Computed values

DFT (r2SCAN) predicts that In substituting for Ni in dinickel silicide (Ni2Si) (Pnma) (lowest-energy inequivalent site) (remark: not checked against measurements) has a solution energy (against bulk In and bulk Ni) of 3.02 eV.

DD-PBE0 on r2SCAN geometries gives Mn_i in amorphous HfO2 (charge q = +4, E_F − E_VBM = E_g/2, mean of the per-cell minimum-energy sites) (remark: not checked against measurements; a learned potential made the glass; the glass settled further in some cells) a solution energy (against a free Mn atom) of -1.19 eV.

PBEsol on r2SCAN geometries predicts that an extra Mn atom in porous organosilicate glass (SiCOH) with two methyl groups to three Si (charge +2, Fermi level at mid-gap, mean over cells' lowest sites) (remark: not checked against measurements; the glass is a bond-switching model) has a solution energy (against bulk Mn) of 3.86 eV and a solution energy (against a free Mn atom) of -0.69 eV.

RPBE on r2SCAN geometries gives interstitial Pt in Ta4N5 (I4/m) (remark: not checked against measurements) a solution energy (against bulk Pt) of 4.61 eV.

DFT (r2SCAN) gives Ca substituting for Ru in RuTi (Pm-3m) (remark: not checked against measurements; may not be converged with the cell's size) a solution energy (against bulk Ca and bulk Ru) of 4.98 eV.

RPBE on r2SCAN geometries predicts that Cd substituting for Ta in tantalum nitride (TaN) (P-62m) (most stable of the symmetry-inequivalent sites, chemical-potential limits from the pure elements or the onset of spontaneous vacancies, other compounds neglected) (remark: not checked against measurements; may not be converged with the cell's size) has a solution energy (Ta-rich, Cd from bulk Cd) of 4.11 eV and a solution energy (N-rich, Cd from bulk Cd) of 2.14 eV.

PBEsol on r2SCAN geometries gives interstitial Ge in Ta2N (P-31m) (remark: not checked against measurements; a lower, disordered structure isn't counted; it pushes an atom of N off its site) a solution energy (against bulk Ge) of 5.20 eV.

PBEsol on r2SCAN geometries predicts that La on Ti's site in TiSi2 (Cmcm) (remark: not checked against measurements) has a solution energy (against bulk La and bulk Ti) of 3.35 eV.

RPBE on rescaled r2SCAN geometries predicts that interstitial O in cobalt disilicide (CoSi2) (Fm-3m) (minimum-energy configuration, O uptake from O2 gas) (remark: not checked against measurements) has a solution energy (without zero-point energy) of -0.58 eV and a solution energy (with zero-point energy from r2SCAN) of -0.55 eV.

r2SCAN+rVV10 on r2SCAN geometries predicts that Sn_i in amorphous HfO2 (charge state 0, averaged over the lowest-energy site in each cell) (remark: not checked against measurements; a learned potential made the glass; the glass settled further in some cells) has a solution energy (against bulk Sn) of 2.11 eV and a solution energy (against a free Sn atom) of -1.28 eV.

r2SCAN+rVV10 on r2SCAN geometries predicts that an extra Pt atom in organosilicate glass (SiCOH) with CH2 as a quarter of its bridges (charge q = +2, E_F − E_VBM = E_g/2, mean of the per-cell minimum-energy sites) (remark: not checked against measurements; the glass is a bond-switching model) has a solution energy (against bulk Pt) of 6.77 eV and a solution energy (against a free Pt atom) of 0.66 eV.

r2SCAN+rVV10 on rescaled r2SCAN geometries gives interstitial Ar in tungsten (W) (Im-3m) (ground-state configuration, Ar in 4-fold W coordination, gaseous Ar as reservoir) (remark: not checked against measurements; the small cell strains the interstitial, raising its energy) a solution energy (without zero-point energy) of 15.33 eV and a solution energy (with zero-point energy from r2SCAN) of 15.41 eV.

PBEsol on r2SCAN geometries predicts that Zn substituting for Si in zirconium disilicide (ZrSi2) (Cmcm) (most stable of the symmetry-inequivalent sites, chemical-potential limits from the pure elements or the onset of spontaneous vacancies, other compounds neglected) (remark: not checked against measurements) has a solution energy (Zr-rich, Zn from bulk Zn) of -0.87 eV and a solution energy (Si-rich, Zn from bulk Zn) of 0.27 eV.

optB86b-vdW on r2SCAN geometries gives Ti substituting for Mo in molybdenum phosphide (MoP) (P-6m2) (chemical potentials bounded by the elemental phases or spontaneous vacancy formation, competing compounds not considered) (remark: not checked against measurements) a solution energy (Mo-rich, Ti from bulk Ti) of -0.98 eV and a solution energy (P-rich, Ti from bulk Ti) of -2.35 eV.

PBEsol on r2SCAN geometries predicts that Mg substituting for Au in purple plague (AuAl2) (Fm-3m) (remark: not checked against measurements) has a solution energy (against bulk Mg and bulk Au) of 3.08 eV.

rev-vdW-DF2 on r2SCAN+rVV10 geometries gives one Ne atom in SnO2 in the amorphous state (guest in the most stable position of one cell, its centre 2.7 Å from the nearest atom of the empty glass, nearest guest–host pair Ne–O at 2.73 Å) (remark: not checked against measurements; a learned potential made the glass) a solution energy (from the free gas, negative if bound) of -0.02 eV.

RPBE on rescaled r2SCAN geometries predicts that interstitial Ar in molybdenum mononitride (MoN) (Pnma) (Ar replaces N and the displaced N goes off-lattice (lowest-energy site), 6 Mo/9 N neighbours, vs. Ar gas) (remark: not checked against measurements; the defect's cell may have distorted, which slightly raises its energy; the small cell strains the interstitial, raising its energy) has a solution energy (without zero-point energy) of 12.77 eV and a solution energy (with zero-point energy from r2SCAN) of 12.83 eV.

optB86b-vdW on r2SCAN geometries gives Ti on Al's site in OsAl (Pm-3m) (remark: not checked against measurements) a solution energy (against bulk Ti and bulk Al) of -0.93 eV.

DFT (r2SCAN) gives an extra Y atom in fluorosilicate glass (SiOF) with 7% F (charge +3, Fermi level at mid-gap, mean over cells' lowest sites) (remark: not checked against measurements; the glass is a bond-switching model) a solution energy (against bulk Y) of 0.96 eV and a solution energy (against a free Y atom) of -3.15 eV.

PBEsol on r2SCAN geometries predicts that Bi substituting for Ru in ruthenium aluminide (RuAl) (Pm-3m) (chemical potentials bounded by the elemental phases or spontaneous vacancy formation, competing compounds not considered) (remark: not checked against measurements; may not be converged with the cell's size) has a solution energy (Ru-rich, Bi from bulk Bi) of 2.58 eV and a solution energy (Al-rich, Bi from bulk Bi) of 1.32 eV.

DFT (r2SCAN) predicts that In substituting for Ti in Ti2AlC (P6_3/mmc) (remark: not checked against measurements) has a solution energy (against bulk In and bulk Ti) of 3.35 eV.

RPBE on r2SCAN geometries gives Hf_i in amorphous Ta39Al14N47 (initially placed in the largest voids and relaxed, averaged over sites) (remark: not checked against measurements; a learned potential made the glass; an estimate, as the glass settled further at some sites) a solution energy (against bulk Hf) of 0.05 eV.

r2SCAN+rVV10 predicts that one H2O molecule in amorphous As2Se3 (at one cell's lowest site, centred 2.62 Å from the nearest atom of the undisturbed glass, closest contact H to Se 2.44 Å) (remark: not checked against measurements; a learned potential made the glass) has a solution energy (from the free gas, negative if bound) of -0.51 eV and a zero-point correction to the solution energy of 0.06 eV.

optB86b-vdW on r2SCAN geometries predicts that Sb on Si's site in TaSi2 (P6222) (remark: not checked against measurements) has a solution energy (against bulk Sb and bulk Si) of 1.84 eV.